Computed values

According to RPBE//rev-vdW-DF2, SiH₂I₂* → SiH₂I* + I* on Si-terminated C54-TiSi₂(111) with preadsorbed C₆H₆ at 1.7 nm⁻² (periodic surface cell of 1.82 square nanometres) (remark: the saddle has no imaginary mode on a rigid slab; the clean surface was searched harder than the layer; the clean surface's value is doubtful; the clean surface's cell may differ in width; the top lies below the separated reactants or products) has a coverage-induced shift of the transition-state energy from its clean-surface value, both relative to the gas phase of -0.55 eV. At the r2SCAN level, F at the (21-31) twin boundary in hcp Ru (most stable interstitial site, one solute atom per 0.93 nm²) (remark: this method missed its lab check) shows an E_seg vs. substitutional solute in bulk Ru (E_seg < 0: segregation favored) of -1.91 eV. At the HSE06 level, near-interfacial V_O in an amorphous La₂O₃/HfO₂ bilayer, both layers amorphous (layer: amorphous HfO₂, distance from interface 1: 0.5 Å, bonded atoms: 2 Hf + 2 La, Fermi level: VBM of a-La₂O₃, reference: O₂ molecules) (remark: one site in one model; not checked against measurements) shows a formation energy (q = +1) of 2.62 eV, a formation energy (q = 0) of 6.25 eV, a formation energy (q = -1) of 10.54 eV and a formation energy (q = -2) of 14.94 eV. According to HSE06 on r2SCAN geometries, an O atom (bonded to 1 In and 3 Zn; 3.25 Å from the defect) at an O vacancy holding one H (charge +1; as H on metal; the missing O was bonded to 2 In and 2 Zn; nearest metals Zn at 1.9 Å, Zn at 1.9 Å, In at 2.1 Å, In at 2.5 Å and Zn at 3.7 Å) in In-Ga-Zn oxide (amorphous, 3:1:1 metal atomic ratio) (remark: such values missed their lab check; a learned potential made the glass) has a C_Q(¹⁷O) of -1.21 MHz.